Simulation summary

LDA run on Co2FeSi (Fm-3m) (remark: doubtful) finished: density of states N(E) averaged over approximately EF ± 0.4 eV = 0.920 states/eV per atom, spin polarisation of the electronic states near the Fermi level = -49.82 %
r2SCAN run on CoNiCu2 (I-4m2) finished: density of states N(E) averaged over approximately EF ± 0.4 eV = 0.747 states/eV per atom, spin polarisation of the electronic states near the Fermi level = -59.37 %, largest local spin magnetic moment μ_spin = 1.882 μ_B
PBEsol run on B27-TiB, neutral missing B atom (v_B), 32-atom cell finished: density of states N(E) averaged over approximately EF ± 0.4 eV = 0.595 states/eV per atom
PBEsol run on TiNbB₄ (#164), neutral Nb antisite on the Ti site (Nb_Ti), 54-atom cell finished: density of states N(E) averaged over approximately EF ± 0.4 eV = 0.255 states/eV per atom
LAK run on InAlSn4P2 (P-6m2) finished: density of states N(E) averaged over approximately EF ± 0.4 eV = 0.398 states/eV per atom
PBEsol run on MgAl2 (Fd-3m) finished: density of states N(E) averaged over approximately EF ± 0.4 eV = 0.404 states/eV per atom
PBE run on HfC (#139), Hf-site Sc (Sc_Hf), under +0.5% of biaxial strain in the (001) plane, 6.25% Sc finished: density of states N(E) averaged over approximately EF ± 0.4 eV = 0.147 states/eV per atom
TPSS run on Laves phase CsBi₂ (remark: doubtful) finished: density of states N(E) averaged over approximately EF ± 0.4 eV = 0.352 states/eV per atom
r2SCAN run on Ti4C3 (C2/m), Pb substituting for Ti (site 1 of 2), under +3% of biaxial strain in the (10-10) plane, 25% Pb finished: density of states N(E) averaged over approximately EF ± 0.4 eV = 0.505 states/eV per atom
r²SCAN+D3(BJ)-ATM run on TaSiC₂ (#156), C-site As (As_C) (site 1 of 6), 1 in 24 finished: density of states N(E) averaged over approximately EF ± 0.4 eV = 0.142 states/eV per atom
PBE+D3(BJ) run on CuGaSe₂ (#156), Ga-site Al (Al_Ga), 1 in 9 finished: density of states N(E) averaged over approximately EF ± 0.4 eV = 0.203 states/eV per atom
PBEsol run on bcc Cr, Ti at a substitutional site (Ti_Cr), 12.5% Ti finished: density of states N(E) averaged over approximately EF ± 0.4 eV = 0.668 states/eV per atom